Simulation summary

| Formula | Symmetry | Case | Functional | Remark | Result |
|---|---|---|---|---|---|
| GaTaO4 | Pnc2 | neutral Ta vacancy, 24-atom cell | HSE | - | theoretical HOMO-LUMO energy gap ΔE$_{HL}$ 0.000 eV; M$_{tot}$ per cell 5 Bohr magnetons; maximum site-projected spin moment 0.820 Bohr magnetons |
| CHf$_4$N(110) surface | I4$_1$md, no. 109 | 5.3 Å slab | GGA-PBEsol | - | DOS near E$_F$ (about ±0.2 eV) 0.854 states/eV per atom |
| Mg$_2$CdZnSe$_4$ (magnesium cadmium zinc selenide) | Cm, no. 8 | (010) slab, 8.3 Å slab | HSE | - | surface energy 0.4 J m-2 |
| perovskite CaNbO$_3$(100) surface | - | 5.6 Å slab | r²SCAN | - | average distance from each atom to its closest neighbor 2.005 angstrom; film thickness (nucleus to nucleus) 4.740 angstrom; shortest interatomic contact 1.840 angstrom |
| Al$_6$AsP$_5$ | C222, no. 21 | Ge incorporated on the Al sublattice (next to 4 P), with 2.78% germanium | rVV10 | - | theoretical widest gap in the density of states around E$_F$ 1.519 eV; theoretical HOMO-LUMO energy gap ΔE$_{HL}$ 0.000 eV |
| BC$_3$Co$_2$Gd$_2$ | P1, no. 1 | - | r²SCAN | doubtful | theoretical electronic band gap 0.0 eV |
| SrIrNiSb$_2$ (strontium iridium nickel antimonide) | - | thin (100)-oriented layer, thickness t ≈ 11 Å (ordered-cell indices), Rh substitution at the outermost Ir sites | optB88-vdW | - | work function Φ 4.1 eV |
| BaCu$_2$Sb$_2$Se$_6$(010) surface | P$\bar{1}$, no. 2 | 6.8 Å slab | GGA-PBEsol | - | surface energy 0.1 J m-2 |
| Ca-Zn-Ga compound Ca$_2$ZnGa$_6$ | C2/m, no. 12 | - | HSE | - | DOS near E$_F$ (about ±0.2 eV) 0.275 states/eV per atom |
| GeO$_6$Ti$_2$(010) surface | C2/c, no. 15 | 12.3 Å slab | HSE | - | theoretical minimum direct band gap 4.789 eV |
| CdI2-type silicon disulfide | P$\bar{3}$m1, no. 164 | ultrathin sheet, N = 3 layers | HSE06+D3 | - | ionization potential 7.0 eV |
| Ag-Zn compound AgZn$_4$ | I4/m, no. 87 | (110) slab, 8.7 Å slab | r²SCAN | - | average distance from each atom to its closest neighbor 2.618 angstrom; film thickness (nucleus to nucleus) 7.491 angstrom; shortest interatomic contact 2.606 angstrom |
| RbMn$_4$CrS$_8$ (rubidium manganese chromium sulfide) | Cm, no. 8 | - | SevenNet-l3i5 (machine-learned potential) | - | B$_0$ 1 GPa |
| Ga$_2$S$_2$Se | I4$_1$md, no. 109 | - | GGA-PBEsol | - | atomic volume 25 Å^3/atom |
| Al$_2$In$_2$N$_3$P | Pm, no. 6 | neutral N vacancy (site 1 of 3), 32-atom supercell | HSE | - | DOS near E$_F$ (about ±0.4 eV) 0.091 states/eV per atom |
| SrPb$_2$Ti$_3$O$_9$ (strontium lead titanium oxide) | Pm, no. 6 | neutral Ti vacancy (site 2 of 3), 30-atom supercell, referenced to the pure elements | r²SCAN | - | E$_f$ 12.4 eV |